{"formula": "Sr₂CoO₃Cl", "sg": "P2₁/m", "xc": "DFT-HSE06", "computed band gap [eV]": 2.88}
{"formula": "IrPtB", "sg": "P2₁/m", "xc": "DFT-r2SCAN", "intraband plasma frequency [eV]": 6.98, "v_F,rms [×10⁵ m/s]": 8.23, "bulk resistivity × electron mean free path [×10⁻¹⁶ Ω m²]": 8.78, "minimum plasma frequency [eV]": 6.24, "max. plasma freq. [eV]": 8.16, "product of resistivity and electron mean free path along the most favourable axis [×10⁻¹⁶ Ω m²]": 6.44}
{"formula": "SbTe₃", "sg": "P4/mmm", "xc": "r²SCAN+rVV10", "Fermi-level DOS projected onto Sb 5s orbitals (per eV per Sb atom)": 0.024, "Fermi-level DOS projected onto Sb 5p orbitals (per eV per Sb atom)": 0.82, "Fermi-level DOS projected onto Te 5s orbitals (per eV per Te atom)": 0.041, "Fermi-level DOS projected onto Te 5p orbitals (per eV per Te atom)": 0.41}
{"formula": "C₁₁H₁₀CuN₄O₅", "sg": "P1̄", "xc": "r²SCAN+rVV10", "NN O–H separation [angstrom]": 0.98, "NN N–H separation [angstrom]": 1.02, "NN C–H separation [angstrom]": 1.08, "NN C–O separation [angstrom]": 1.23, "NN C–N separation [angstrom]": 1.33, "NN Cu–N separation [angstrom]": 1.91}